Simulation summary

Within rev-vdW-DF2, HI on Ru(0001) with 3.1 Me-amd nm⁻² preadsorbed (1.59 nm² cell, Me-amd: N,N'-dimethylacetamidinate) is found to have a length of the I–H bond in the adsorbed state of 1.64 angstrom.